Q: What does HSE06 give for monoclinic Rb2TlCrBr6 (space group P2_1/c)?
A: The computed smallest valence-to-conduction band separation at the same k-point is 2.59 eV and the computed band-gap energy (incl. SOC) is 2.49 eV.

Task: estimate the HSE06 result for tetragonal InCrBr2F (space group P4/mmm).
Answer: computed smallest valence-to-conduction band separation at the same k-point 1.87 eV